Simulation summary

hydroxylated monoclinic HfO2(-111), with 2.3 terminal OH and 2.3 bridging OH per nm², reaction Ru(tmm)(CO)3 → Ru(tmm)(CO)2* + CO (Ru(tmm)(CO)3 = tricarbonyl(trimethylenemethane)ruthenium) at a full inhibitor layer of (dimethylamino)trimethylsilane (bound by SiMe3(NMe2) + H* → SiC3H9* + C2H7N; 3.1 per nm²), 1.31 nm² cell, gas at 10 Pa; transition-state theory on r2SCAN+rVV10 (remark: not checked against measurements; from a constrained structure, not a true saddle; the final products' energy is unknown; with estimated vibrations); log10 of the site-normalised net rate (s⁻¹) at 150 °C, parallel reactions not considered: -54.1; log10 of the site-normalised net rate (s⁻¹) at 250 °C, parallel reactions not considered: -43.9; log10 of the site-normalised net rate (s⁻¹) at 350 °C, parallel reactions not considered: -37.0